Simulation summary

1. h-BN (space group P6_3/mmc, no. 194), V_N-Be_B, at the measured lattice, charge -1, spin 1/2, about C2v symmetry, nucleus: B with 2 N at 1.47 to 1.52 Å, with the most spin, mean of 2 alike: r²SCAN on HSE06 geometries nuclear quadrupole coupling constant of ¹¹B 1.74 MHz, net spin within the atom's Voronoi cell 0.300 electrons